Calculated properties

According to r²SCAN, In grain-boundary diffusion in fcc Rh along the Σ5 (310)[001] symmetric tilt boundary (remark: this method missed its lab check) has a diffusion barrier of the In_RhV_Rh pair along [001] of 1.55 eV and a diffusion barrier of the In_RhV_Rh pair along [1-30] of 1.51 eV.